Calculated properties

formula	case	theory	remark	result
2H-molybdenum(IV) telluride	Si<sub>Te</sub> center	HSE06	a lower state may be missing	luminescence band width at 300 K for capture of a hole by the defect with charge -1 0.37 eV
RuAl (110) surface, bare before adsorption, with 12.0 × 10¹⁴ H atoms/cm² adsorbed	reaction 1/2 H2(g) → H(surface), lateral cell area of 1.00 nm²	RPBE//r2SCAN+rVV10	r2SCAN+rVV10 missed its lab check; r2SCAN+rVV10's magnetism here may be an artefact	mean energy of reaction for building up this coverage from zero -0.46 eV; average ΔE of reaction over the coverage range from 8.0 per nm² to the present coverage -0.21 eV
an isolated pair of neutral Pd and Bi atoms	lowest electronic state found	scalar-relativistic r2SCAN	-	energy separation of the two lowest-lying electronic configurations found at an internuclear distance of 0.6 Å 0.20 eV; energy separation of the two lowest-lying electronic configurations found at an internuclear distance of 0.7 Å 0.63 eV; energy separation of the two lowest-lying electronic configurations found at an internuclear distance of 0.9 Å 0.03 eV; energy separation of the two lowest-lying electronic configurations found at an internuclear distance of 1.1 Å 0.35 eV; energy separation of the two lowest-lying electronic configurations found at an internuclear distance of 1.2 Å 0.82 eV; energy separation of the two lowest-lying electronic configurations found at an internuclear distance of 1.3 Å 0.39 eV
amorphous mixed oxide of indium, gallium and zinc in the atomic proportions 1:2:1	Ga atom (bonded to 5 O; 3.32 Å from the defect) at interstitial H (charge +1; as a hydroxyl; nearest metals Ga at 2.5 Å, Ga at 2.5 Å, In at 2.6 Å, Ga at 2.9 Å and Ga at 3.3 Å)	r2SCAN	such values missed their lab check; a learned potential made the glass	C_Q (e²qQ/h) of ⁷¹Ga 8.5 MHz; quadrupolar asymmetry parameter η<sub>Q</sub> 0.41
wurtzite AlN doped with 16.7% Lu on the cation sites	(0001) film, biaxial strain ε = +3%, one quasi-random cation arrangement in an Al<sub>40</sub>Lu<sub>8</sub>N<sub>48</sub> cell	r2SCAN+rVV10	not checked against measurements	ε<sub>⊥</sub>^S (static, E ⊥ c) 9.15; ε<sub>33</sub>^S (static) 11.92
Σ3 (77-5)/(-1 -1 11)[1-10] asymmetric tilt GB in B1-MgO	-	r2SCAN	a lower structure may exist	minimum Mg-Mg separation 2.57 Å; shortest magnesium-oxygen distance 1.87 Å; minimum O-O separation 2.74 Å
[Pd(NH<sub>3</sub>)<sub>3</sub>(OH)]⁺ cation in water	square-planar geometry, singlet state	B3LYP-D4/C-PCM with 12 explicit outer waters	-	average Pd–N distance for coordinated ammonia 2.059 Å; mean Pd–OH bond distance 2.037 Å; number of hydrogen bonds donated to outer-sphere water molecules 9; number of HOH···solute hydrogen bonds from the outer waters 2
GaN(0001), with three F for every four top Ga atoms	surface N atom (bonded to 4 Ga; 2.6 Å below the surface's top heavy atom; one of 5 alike)	r2SCAN+rVV10	the slab has an unscreened polarization field	d<sub>min</sub>(N–Ga) 1.89 Å; longest N–Ga bond length 1.93 Å
gaseous NiCl2(NHMe2)	-	PBE0-D3(BJ)	-	r(Ni-Cl) between the central atom and the ligand 2.126 Å; r(Ni-N) between the central atom and the ligand 2.024 Å; IAO charge on the central Ni 1.14 e; atoms-in-molecules (AIM) charge of the central Ni atom 1.08 e
amorphous form of InGaZnO<sub>4</sub>	O atom (bonded to 2 In and 2 Ga; 3.59 Å from the defect) at interstitial H (charge -1; as a hydroxyl; nearest metals Ga at 2.5 Å, In at 2.6 Å, Zn at 2.8 Å, Zn at 2.9 Å and In at 3.1 Å)	r2SCAN	not checked against measurements; a learned potential made the glass; it may ionize in a larger cell; metals trap two of the electrons, and in HSE06 such forms are almost never as stable as charge +1; without the cell's charged background, about 0.2 eV higher per unit of positive charge; with the core hole its sign may differ	O 1s BE shift (initial state only) vs. mean O BE of the defect-free film 0.15 eV; O 1s binding energy shift in the initial-state approximation, relative to the same atom without the defect 0.00 eV
CH<sub>2</sub>* → CH* + H* on Al/Rh-terminated RhAl(110)	-	harmonic transition-state theory on RPBE//rev-vdW-DF2	-	log10 of the forward rate coefficient in s⁻¹ at 200 °C 6.2; log10 of the forward rate coefficient in s⁻¹ at 300 °C 7.5; log10 of the forward rate coefficient in s⁻¹ at 400 °C 8.3; log10 k<sub>b</sub> (s⁻¹ per site, unit coverages) at 300 °C 7.4
gas-phase reaction WOBr4 → WBr4 + O	-	a collision-limit estimate on ωB97M(2)//PBE0-D3(BJ)	not checked against measurements	log10 k<sub>∞</sub> (s⁻¹), upper bound, 200 °C -47.5; log10 k<sub>∞</sub> (s⁻¹), upper bound, 300 °C -36.3; log10 k<sub>∞</sub> (s⁻¹), upper bound, 400 °C -28.4